{"compound": "CsMnV2O7", "space_group": "P2/c, monoclinic", "method": "PBE+U", "maximum site-projected spin moment [μB]": 3.880}
{"compound": "Ge3SiO8", "space_group": "P2/m, monoclinic", "system": "+2% biaxial strain in (100), no Poisson relaxation", "method": "HSE06@PBE", "computed smallest valence-to-conduction band gap at the same k-point [eV]": 3.615}
{"compound": "Na4CuPdF8", "space_group": "P-1, triclinic", "system": "(100) biaxial strain, ε = -0.8%", "method": "vdW-DF-cx", "net spin moment [μB per atom]": 0.07}
{"compound": "Mg2ZnO3", "space_group": "P-3m1, trigonal", "system": "(0001) biaxial strain, ε = +2.4%", "method": "r²SCAN", "volume per atom [Å³/atom]": 9.8}
{"compound": "K2CoTiO4", "space_group": "Pmm2, orthorhombic", "method": "GGA-PBEsol", "net spin moment [μB per atom]": 0.03}
{"compound": "4H-silicon", "system": "(11-20) biaxial strain, ε = +2%", "method": "PBE0", "computed smallest valence-to-conduction band gap at the same k-point [eV]": 2.554, "observed": "unstrained Si (phase not stated): smallest direct gap 3.4 eV (4.2 K, at Γ point)"}
{"compound": "antifluorite potassium selenide", "method": "DFT-LDA", "CBM effective mass [m_0]": 0.30}
{"compound": "Si5C3Ge2", "space_group": "Cm, monoclinic", "method": "PET-OMat-S (machine-learned potential)", "volume per atom [Å³/atom]": 14.1}
{"compound": "ScIn2GaO6", "space_group": "R3, rhombohedral", "system": "(0001) biaxial strain, ε = +3%", "method": "GGA-PBE", "remark": "doubtful", "E_strained − E_unstrained [meV per atom]": 21.08}
{"compound": "TlBiOSe", "space_group": "P4/mmm, tetragonal", "method": "SevenNet-l3i5 (machine-learned potential)", "formation energy from the elements [eV/atom]": -0.22}
{"compound": "MgO", "space_group": "Fm-3m", "method": "GGA-PBEsol", "remark": "doubtful", "bulk modulus B0 [GPa]": 158, "observed": "bulk modulus 160.3 GPa (isothermal)"}
{"compound": "Y3C2Br", "space_group": "P-3m1", "system": "-0.75% biaxial strain in the (0001) plane", "method": "GGA-PBEsol", "E_strained − E_unstrained [meV per atom]": 1.853, "direction-averaged in-plane stress σip (positive for tension) [GPa]": -1.731}